[HLE16] VMnAl2(110) surface [F-43m], slab thickness = 8.3 Å (remark: doubtful): E_vac − EF = 5.00 eV
[PBEsol] Sc4TiN4(100) surface [I4/m], slab thickness = 13.9 Å: E_vac − EF = 2.58 eV